Task: estimate the DFT-r2SCAN result for NaCaLaBr6 (P3) (-2.25% biaxial strain in the (11-20) plane).
Answer: calculated electronic band gap 3.64 eV

Q: What does DFT-PBEsol give for Cs2KRbAu4Se4 (Imm2) (-2% uniaxial strain along [100])?
A: The V/N is 32.6 A^3/atom.

Q: What does DFT-HSE06 give for TiRuAl2 (F-43m) (at 12 GPa)?
A: The lowest ω_opt(Γ) (< 0 if imaginary) is 226.9 cm-1.

Task: estimate the MACE-MPA-0 (machine-learned potential) result for LaNiGa5 (P4/mmm).
Answer: formation energy -0.47 eV per atom

Task: estimate the optB88-vdW result for V3Ti (Cmmm).
Answer: calculated electronic band gap 0.00 eV

Task: estimate the PBEsol+D3(BJ)-ATM result for GaAlBAs3 (Imm2).
Answer: lowest ω_opt(Γ) (< 0 if imaginary) 72.00 cm-1

Task: estimate the DD-RSH-CAM result for CdHgZn2Se4 (Cm).
Answer: calculated electronic band gap 1.71 eV

Q: What does DFT-r2SCAN give for WPt3 (Pmmm) (remark: without LO-TO splitting)?
A: The highest optical phonon frequency at Γ is 199 cm-1.

Task: estimate the DFT-HSE06 result for SbInS3 (R3c).
Answer: V/N 25.5 A^3/atom

Q: What does r2SCAN+D3(BJ) give for ZnAl2SnO6 (P-3m1) (remark: doubtful)?
A: The c is 13.46 Å.

Task: estimate the DFT-HSE06 result for BaSrPd2Zn2 (P-3m1).
Answer: bulk elastic modulus 45 GPa

Task: estimate the SOGGA result for Hg2ZnSe3 (P3m1).
Answer: V/N 26.4 A^3/atom

Q: What does MACE-MPA-0 (machine-learned potential) give for SrMg2Ti2O7 (Imm2) (-1% uniaxial strain along [100])?
A: The strain-induced change in total energy is 0.635 meV atom⁻¹ and the uniaxial stress (+ tensile, − compressive) is -1.742 GPa.

Q: What does DFT-HSE06 give for InAl2P2Bi (P3m1) (remark: doubtful)?
A: The near-Fermi-level density of states (DOS, window half-width ≈ 0.2 eV) is 0.254 states/eV per atom.

Task: estimate the DFT-HSE06 result for BaCaPdGa (R3m).
Answer: calculated electronic band gap 0.00 eV

Task: estimate the rev-vdW-DF2 result for GeBi2Se4 (R-3m) (at 1.5 GPa).
Answer: calculated electronic band gap 0.19 eV

Task: estimate the DD-RSH-CAM result for Ag2CdZn3AlGaS8 (P1).
Answer: calculated electronic band gap 3.50 eV

Task: estimate the BEEF-vdW result for Ga2As2STe5 (R3m).
Answer: V/N 28.0 A^3/atom

Q: What does DFT-PBEsol give for B2PAs (P-4m2) (at 12 GPa)?
A: The lowest ω_opt(Γ) (< 0 if imaginary) is 241.5 cm-1, the lattice thermal conductivity (κ_xx + κ_yy + κ_zz)/3 at 300 K is 544.7 W m⁻¹ K⁻¹, the lattice thermal conductivity perpendicular to the c axis at 300 K is 592.9 W m⁻¹ K⁻¹, the lattice thermal conductivity in the c direction at 300 K is 448.3 W m⁻¹ K⁻¹ and the isotopically pure lattice thermal conductivity κ_pure at 300 K, averaged over x, y and z is 603.0 W m⁻¹ K⁻¹.

Q: What does PBEsol+DMFT give for Ta2Co (I4/mcm)?
A: The largest persistent d-electron local moment in the paramagnet is 0.078 μ_B, the max. instantaneous d moment is 1.434 μ_B and the mass enhancement m*/m is 1.076.

Task: estimate the DFT-PBEsol result for KHCl2 (R-3m).
Answer: G_H 2.20 GPa, E_Hill 6.24 GPa, elastic constant C11 14.40 GPa, elastic constant C12 9.41 GPa and elastic constant C13 10.88 GPa

Q: What does SevenNet-0 (machine-learned potential) give for TaSiC2 (R3m)?
A: The V/N is 12.2 A^3/atom.

Q: What does DFT (LDA) give for MgPb2S2Se (I4/mmm)?
A: The hole effective mass (harmonic mean over directions) is 0.415 m_0 and the median of the optical transition energies is 3.231 eV.

Task: estimate the DD-RSH-CAM result for Ba2BiSbO6 (R-3) (-1% biaxial strain in the (0001) plane).
Answer: calculated electronic band gap 3.67 eV